## potassium rhodium arsenide (KRhAs) [P4/nmm]
rev-vdW-DF2 results
magnetic moment: 0.00 Bohr magnetons per atom